## clean (101̄0)-oriented InN surface, reaction B(C2H5)3(g) → B(C2H5)2* + C2H5* (dissociative adsorption; B(C2H5)2 goes to the N atom and C2H5 to the In atom) at two bonded surface atoms (bare In and bare N), periodic surface cell, 1.61 nm²
r²SCAN+rVV10 results
remark: this method missed its lab check on barriers
activation barrier (from the adsorbed state): 0.30 eV
transition-state energy (relative to the separated reactants): -1.57 eV
reverse barrier: 1.33 eV

## hydroxylated (101) surface of α-cristobalite SiO₂, 4.9 OH nm⁻², all single silanols, reaction O-SiH2I* + H2O + H2O → O-SiH2(OH)* + HI + H2O (co-reactant's ligand exchange; following O-H* + SiH2I2 → O-SiH2I* + HI; the grafted Si is bonded to one O of the surface), periodic surface cell, 1.63 nm²
rev-vdW-DF2//r²SCAN+rVV10 results
remark: r2SCAN+rVV10 missed its lab check on barriers; a higher saddle may lie on the way
activation barrier (from an intermediate): 0.59 eV
transition-state energy (relative to the separated reactants): -0.56 eV
reverse barrier (from an intermediate): 0.81 eV
overall barrier (largest rise from any state to a later one, desorption included): 1.30 eV

## β-Si3N4(0001) with 6.0 NH2 and 6.0 NH per nm², etch step (*N)2(*NH)SiH + H2O(g) → (*N)2(*NH)Si(OH) + H2(g) (H2O replacing H), 1.50 nm² cell
HSE06-D3(BJ)//r²SCAN+rVV10 results
remark: r2SCAN+rVV10 missed its lab check on barriers
activation barrier (from the adsorbed state): 2.19 eV
transition-state energy (relative to the separated reactants): 1.62 eV
reverse barrier (from the adsorbed products): 2.92 eV

## hydroxylated alpha-Al₂O₃ (0001) surface with 15.3 bridging OH groups per square nanometre, reaction O-H* + GaEt3 → O-GaEt2* + C2H6 (first ligand exchange), periodic surface cell, 1.37 nm²
ωB97M-V//r²SCAN+rVV10 results
remark: r2SCAN+rVV10 missed its lab check on barriers; a higher saddle may lie on the way; a lower path may exist
activation barrier (from the adsorbed state): 1.34 eV
transition-state energy (relative to the separated reactants): 0.02 eV
reverse barrier (from the adsorbed products): 1.98 eV
overall barrier (largest rise from any state to a later one, desorption included): 1.34 eV

## a-HfO₂ slab with 6.7 surface OH per nm², reaction O-[C3H9Si]* + Hf(OtBu)4 → O-Hf(OtBu)3* + [C3H9Si]OtBu (Hf(OtBu)4 = tetrakis(tert-butoxo)hafnium) at a full inhibitor layer of (dimethylamino)trimethylsilane (bound by SiMe3(NMe2) + H* → SiC3H9* + C2H7N; 2.5 per nm²), less one molecule per cell,, simulation cell cross-section 1.19 nm²
ωB97M-V//r²SCAN+rVV10 results
remark: not checked against measurements; an unconfirmed saddle; crowded by its periodic images; one patch of a glass that a learned potential made
activation barrier (from the adsorbed state): 1.79 eV

## pristine TiN(100), reaction PhCOOH → C7H5O2* + H* (by O-H scission, with the H going to the surface's N; PhCOOH = benzoic acid), simulation cell cross-section 1.16 nm²
rev-vdW-DF2//r²SCAN+rVV10 results
remark: r2SCAN+rVV10 missed its lab check on barriers; a structure isn't fully relaxed; the path was followed in a higher electronic state
activation barrier (from the adsorbed state): 0.19 eV
transition-state energy (relative to the separated reactants): -1.25 eV

## bare NiSi(010), in the setting Pnma, whose b is the shortest axis, etch step ClF3(g) → Cl (on 1 Si) + 2 F (each on 1 Si) + F (on 2 Ni) (ClF3 breaking its Cl-F bond), 1.13 nm² cell
r²SCAN+rVV10 results
remark: not checked against measurements; no saddle was found; the surface is metastable, as it has a lower form
activation barrier (from the start of the path): 0.00 eV

## GaN(0001) surface with spectator H adatoms away from the reaction site, reaction AlCH3(g) + NH2* → NH(AlH(CH3))* (insertion in a surface bond) at a surface Ga atom, three-quarters of the surface atoms H-terminated, an adjacent Ga among them, A = 1.05 nm² per cell
rev-vdW-DF2//r²SCAN+rVV10 results
remark: not checked against measurements; a higher saddle may lie on the way; the surface rearranged as it relaxed
activation barrier (from the adsorbed state): 1.84 eV
transition-state energy (relative to the separated reactants): -1.62 eV
reverse barrier: 1.44 eV

## NiAl(110) at a terrace Cl density of 4.3 per nm², etch step *AlCl2 + *Cl → AlCl3(g) (the Al is an adatom, and takes Cl from the terrace), 0.92 nm^2 surface supercell
rev-vdW-DF2//r²SCAN+rVV10 results
remark: not checked against measurements
activation barrier: 0.26 eV
reverse barrier (from the adsorbed products): 0.35 eV
overall barrier (largest rise from any state to a later one, desorption included): 1.80 eV

## AlN(0001), with NH2 on three in four of the top Al atoms and NH3 on the rest, reaction N-H* + MoF6 → N-MoF5* + HF, 1.00 nm² cell
optB88-vdW//r²SCAN+rVV10 results
remark: r2SCAN+rVV10 missed its lab check on barriers; a lower path may exist; a proton moves first, over the path's highest saddle; includes a surface proton's move; other bonds change too; the polar slab has an unscreened field
activation barrier (from the adsorbed state): 0.43 eV

## bare Ru(0001) slab, reaction IMe → C5H7N2* + H* (by C-H scission; IMe = 1,3-dimethylimidazol-2-ylidene), simulation cell cross-section 1.01 nm²
r²SCAN+rVV10 results
remark: this method missed its lab check on barriers
activation barrier (from the adsorbed state): 0.74 eV
transition-state energy (relative to the separated reactants): -2.39 eV

## amorphous WO₃, OH coverage 4.1 nm⁻² (native WOx model), reaction MoCp2H2 → MoH(C5H5)2* + H* (MoCp2H2 = bis(cyclopentadienyl)dihydridomolybdenum), simulation cell cross-section 1.46 nm²
r²SCAN+rVV10 results
remark: this method missed its lab check on barriers; a higher saddle may lie on the way; an unconfirmed saddle; one patch of a glass that a learned potential made
activation barrier (from the adsorbed state): 1.38 eV
transition-state energy (relative to the separated reactants): 0.03 eV

## a-SiBCN containing 8 at.% H (Si₂₈B₂₄N₅₄C₈H₁₀ cell), reaction B-N + HF → B-F + H-N of one molecule with one B-N bond, one representative site: d(B–N) = 1.46 Å, attacked B neighbors 3 N, leaving N neighbors 1 B + 2 Si, ∠B–N–X = 81°, 83° from this bond
PBE0-D3(BJ) on r²SCAN+rVV10 geometries results
remark: barely checked against measurements; the glass is a bond-switching model; this glass's gap and easiest reactions may be those of defects; probably about 0.2 eV too low, to judge by coupled cluster on molecules; the highest of 2 saddles; next to no barrier is left with zero-point energy; a higher saddle may lie on the way
activation barrier (from the molecule's lowest state beside the bond): 0.03 eV

## carbon-doped oxide (SiCOH) with one CH3 per Si (amorphous Si₂₂C₂₂O₃₃H₆₆ model), reaction Si-O + H2O → Si-OH + H-O of one molecule with one Si-O bond, reaction at the bond whose TS lies lowest of those examined
PBE0-D3(BJ) on r²SCAN+rVV10 geometries results
remark: barely checked against measurements; the glass is a bond-switching model; probably about 0.2 eV too low, to judge by coupled cluster on molecules
activation barrier (from the molecule's lowest state beside the bond): 1.26 eV

## NH₂/H-terminated Si(100)-(2×1) (one of each per dimer, all NH₂ on one side of the row), etch step (*Si)2(*SiH)Si(NH2) + HF(g) + H2O(g) → (*Si)2SiF(NH2) + *SiH2 + H2O(g) (HF breaking the Si-Si dimer bond, with H2O as the proton's relay), supercell cross-section 1.18 nm²
RPBE//r²SCAN+rVV10 results
remark: r2SCAN+rVV10 missed its lab check on barriers
activation barrier (from the adsorbed state): 2.10 eV
transition-state energy (relative to the separated reactants): 1.51 eV
reverse barrier (from the adsorbed products): 2.43 eV

## OH-covered wurtzite CoO(0001) (5.7 bridging OH/nm²) as a model for the native oxide on Co, reaction [C6H5N]H* + MoCl5 → [C6H5N]MoCl4* + HCl at a full inhibitor layer of aniline (bound by aniline + OH* → C6H6N* + H2O; 3.6 per nm²), simulation cell cross-section 1.40 nm²
optB88-vdW//r²SCAN+rVV10 results
remark: not checked against measurements; from a constrained structure, not a true saddle; its electronic state is in doubt; the adsorbed precursor is ionized, so this holds only at about one per cell; this method nearly closes the oxide's gap
activation barrier (from the adsorbed state): 0.70 eV